Computed values

According to DFT-PBEsol, TiMoN2 (P-6) has a formation energy of -1.2 eV per atom.
At the DFT-PBE level, ordered Ge0.75Si0.25O2 (Cmmm) (remark: doubtful: it includes the strain energy of another functional's geometry) shows a formation energy of -1.8 eV per atom.
According to DFT-PBEsol, LiCuS2 (Pnnm) has a formation energy of -0.6 eV per atom.
According to DFT-PBE, C15 NaPt2 (Fd-3m) has a formation energy of -0.4 eV per atom.
According to PBE+U, RbNiCrF6 (Imma) has a formation energy of -2.9 eV per atom.
According to MACE-MPA-0+D3(BJ) (machine-learned potential), ordered Cd0.625Zn0.375Se (Cm) has a formation energy of -0.6 eV per atom.
According to PBE+U, Sr3WV2O9 (P6_3/mmc) has a formation energy of -2.8 eV per atom.
At the SevenNet-0 (machine-learned potential) level, MgZnSc4N4F4 (F-43m) shows a formation energy of -2.1 eV per atom.